1. amorphous In66Al16Ga11Sn7 oxide: r2SCAN+rVV10 (remark: a learned potential made the glass) average Z*(Al) 2.80 e, average Z*(Ga) 2.95 e, average Z*(In) 3.22 e, average Z*(O) -2.07 e, average Z*(Sn) 3.95 e
2. a-Si₂₅.₃Al₁₄.₈O₃₄.₁N₂₅.₈: r2SCAN (remark: a learned potential made the glass) low-frequency dielectric constant 7.431
3. a-(Sn₀.₈Zr₀.₁₄Ge₀.₀₆)O₂: r2SCAN+rVV10 (remark: a learned potential made the glass; this method failed its lab check; its conductivities tend to be low) κAF(100 K) 0.436 W/(m·K), κAF(150 K) 0.592 W/(m·K), κAF(200 K) 0.703 W/(m·K), κAF(250 K) 0.782 W/(m·K), κAF(400 K) 0.908 W/(m·K), κAF(500 K) 0.947 W/(m·K)
4. amorphous Sb54Ge15Se31: r2SCAN+rVV10 (remark: a learned potential made the glass; its conductivities tend to be high) 300 K min. thermal conductivity (Cahill-Pohl) 0.31 W/(m·K), high-temperature amorphous limit of thermal conductivity (Cahill–Pohl) 0.32 W/(m·K), longitudinal acoustic (LA) sound velocity vLA 2.61 km/s, transverse acoustic velocity 1.45 km/s
5. amorphous Si30Zr27Hf24Al19 oxynitride with 31% N: r2SCAN+rVV10 (remark: a learned potential made the glass) 300 K min. thermal conductivity (Cahill-Pohl) 1.1 W/(m·K), high-temperature amorphous limit of thermal conductivity (Cahill–Pohl) 1.3 W/(m·K), longitudinal acoustic (LA) sound velocity vLA 5.86 km/s, transverse acoustic velocity 3.14 km/s
6. amorphous tantalum zinc titanium oxide (Ta₀.₇₅Zn₀.₁₉Ti₀.₀₆O₂.₁₈₅): r2SCAN with HSE06's shift (remark: a learned potential made the glass) computed optical band gap (Tauc) 4.521 eV, refractive index at 633 nm 2.078
7. amorphous hafnium titanium scandium oxide (Hf₀.₃₅Ti₀.₃₄Sc₀.₃₁O₁.₈₄₅): r2SCAN+rVV10 (remark: a learned potential made the glass; this method failed its lab check; its conductivities tend to be low) κAF(600 K) 1.19 W/(m·K)
8. a-Hf₂₁.₉Al₁₆.₅O₄₈.₁N₁₃.₆: r2SCAN+rVV10 (remark: a learned potential made the glass; this method failed its lab check; its conductivities tend to be low) κAF(100 K) 0.365 W/(m·K), κAF(150 K) 0.530 W/(m·K), κAF(200 K) 0.664 W/(m·K), κAF(250 K) 0.765 W/(m·K), κAF(400 K) 0.938 W/(m·K), κAF(500 K) 0.994 W/(m·K)